First-principles data

Task: estimate the DFT (PBEsol) result for Ca1 Ir1 La1 Sr2 (space group P4/mmm).
Answer: frequency of the lowest Γ-point optical mode (negative values denote imaginary frequencies) 51.12 cm-1, ρ$_{ab}$ (phonon-limited, 300 K) 27.51 micro-ohm cm, phonon-limited resistivity along the c axis at room temperature 36.36 micro-ohm cm, e-ph coupling constant 0.190 and electron mean free path at room temperature 9.334 nm

Q: What does DFT (PBEsol) give for Ga1 In1 Ni1 Zr6 (space group P$\bar{6}$)?
A: The compression modulus is 113 GPa.

Q: What does PET-MAD-S 1.6 (machine-learned potential) give for Mo1 N2 (space group Fd$\bar{3}$m)?
A: The frequency of the lowest Γ-point optical mode (negative values denote imaginary frequencies) is -64.58 cm-1.

Task: estimate the r2SCAN meta-GGA result for B2 La1 Ru1 Zn1 (space group I$\bar{4}$m2).
Answer: c-axis resistivity scaling figure of merit (ρ$_{0λ}$) 17.16 10⁻¹⁶ Ω m²

Q: What does DFT-LDA give for S1 Sc4 Se3 Te2 (space group C2)?
A: The ΔH$_{f}$ is -1.60 eV atom⁻¹.

Q: What does BEEF-vdW give for Ge2 Nb1 (space group I4/mmm) (remark: without LO-TO splitting)?
A: The highest Γ-point phonon frequency is 211 cm-1.

Q: What does DFT-LDA give for Cd1 Ge2 P4 Sn1 (space group I$\bar{4}$)?
A: The N(E) within ~0.2 eV of E$_{F}$ is 0.328 states/eV per atom.

Q: What does HSE06 hybrid DFT give for Au1 Pd3 (space group I4/mmm) (at 8 GPa) (remark: without LO-TO splitting)?
A: The highest Γ-point phonon frequency is 217 cm-1.